We ran r2SCAN+rVV10 on monolayer ZrSe2 on NbS2 and found that its unrelaxed work of separation W_sep is 0.271 J/m2, its monolayer–substrate separation is 3.281 Å, its WF of the contact is 6.294 eV and its vacuum level with the sheet relative to that without it is -0.301 eV.
When Eu on ZnTe(110) is calculated with r2SCAN with HSE06 band edges (remark: this method failed a lab check: a barrier's change between two contacts on one III–V crystal; this method failed a lab check: a barrier's change between two nitrides or other such compounds on Si or Ge), the Schottky barrier to the conduction band is 0.78 eV and the Schottky barrier to the valence band is 1.18 eV.
When amorphous Al2Mg2O5 on a Si3Ge substrate is calculated with r²SCAN (remark: a learned potential made the glass; this method failed its lab check), the dielectric layer mass density is 2.834 g/cm³ and the optical permittivity of the dielectric is 2.681.
When monolayer SnS2 on Au(100) is calculated with r2SCAN+rVV10 with HSE06 band edges (remark: this method failed a lab check: a barrier's change between two contacts, against spectra), the Schottky barrier to the conduction band is 0.164 eV and the Schottky barrier to the valence band is 2.299 eV.
We ran r2SCAN+rVV10 with HSE06 band edges on the YbIn(110) (Pm-3m)/carbon(110) (Fd-3m) contact (remark: this method failed a lab check: a barrier's change between two metals on one substrate) and found that its Schottky barrier to the conduction band is 4.19 eV and its Schottky barrier to the valence band is 1.12 eV.
When the TiRe/O-terminated diamond(001) interface is calculated with r2SCAN with HSE06 band edges (remark: this method failed its lab check), the Schottky barrier to the conduction band is 3.78 eV and the Schottky barrier to the valence band is 1.51 eV.
We ran r²SCAN on NiSi on H-terminated diamond(110) and found that its interface energy E_int is 0.84 J/m2.
When the magnesium germanium phosphide (110) (I-42d)/silver gallium sulfide (110) (I-42d) interface, coincidence cell 2 is calculated with HSE06 (remark: this method missed its lab check), the valence band step from the substrate to the film is 0.56 eV and the conduction band step from the substrate to the film is 0.37 eV.